Simulation summary

CaF2 [Pnnm]; B3PW91 (remark: doubtful: it includes the strain energy of another functional's geometry); energy difference ΔE with respect to the fluorite structure 41.40 meV per atom